Calculated properties

N vacancy with added O near the Al2SiO5/GaN(0001) interface, depth 1.5 Å in the GaN, Ga-polar (0001) face against Al2SiO5, interface 1 / HISS (remark: one site in one model; the defect moves or rebonds away from this site; includes a wider rearrangement of the stack; not checked against measurements) / final-minus-initial energy of the passivation reaction, exchanging atoms with molecular O2, at EF = Ev + Eg/2 of GaN -3.34 eV / passivation reaction energy (negative if exothermic) from H2O, releasing H2 (Fermi level at mid-gap of GaN) -0.58 eV
regular Si-Si bond + O, near the SiO2/Si0.75Ge0.25(001) interface (Si0.75Ge0.25 strained to Si), 1.6 Å from interface 1 on the Si0.75Ge0.25 side / HISS (remark: one site in one model; not checked against measurements) / final-minus-initial energy of the passivation reaction, exchanging atoms with molecular O2, at EF = Ev + Eg/2 of Si0.75Ge0.25 -4.63 eV / passivation reaction energy (negative if exothermic) from H2O, releasing H2 (Fermi level at mid-gap of Si0.75Ge0.25) -1.87 eV
(V_N + O) near the interface of polar-oriented Al0.25Ga0.75N with overlying Si3N4, in the Al0.25Ga0.75N layer, 1.4 Å from its metal-polar (0001) boundary with Si3N4 (interface 1) / DFT (r2SCAN) (remark: one site in one model; not checked against measurements) / final-minus-initial energy of the passivation reaction, exchanging atoms with molecular O2, at EF = Ev + Eg/2 of Al0.25Ga0.75N -5.28 eV / passivation reaction energy (negative if exothermic) from H2O, releasing H2 (Fermi level at mid-gap of Al0.25Ga0.75N) -2.80 eV
a Se vacancy with added O near the interface of amorphous Al2O3 on monolayer WSe2, 1.6 Å into the monolayer WSe2 from interface 1 / r2SCAN+rVV10 (remark: one site in one model; includes a wider rearrangement of the stack; not checked against measurements) / passivation reaction energy (negative = exothermic) with O2 molecules as the reservoir, EF at mid-gap of monolayer WSe2 -4.70 eV / passivation reaction energy (negative if exothermic) from H2O, releasing H2 (Fermi level at mid-gap of monolayer WSe2) -2.21 eV